Simulation summary

r²SCAN run on Mg₂InNbO₆ (R3) finished: volume per atom = 11.2 A^3/atom
PBEsol run on Y₃Co₂Ga (P4/mmm), under biaxial strain of -2.25% in the (001) plane, other dimensions fixed (remark: without LO-TO splitting) finished: top zone-centre optical mode = 210 cm^-1
r²SCAN run on LaBiGa₂O₆ (Imm2) (remark: doubtful: two programs disagree under PBEsol) finished: hole effective mass mh* harmonically averaged over directions = 2.721 m0
MACE-MPA-0 (machine-learned potential) run on ZrV₂Al₂ (P4/mbm) finished: isotropic shear modulus μ (Hill approximation) = 42.40 GPa, Hill-averaged Young's modulus = 114.6 GPa, C11 = 172.6 GPa, C12 = 137.2 GPa, C13 = 112.0 GPa, C33 = 129.3 GPa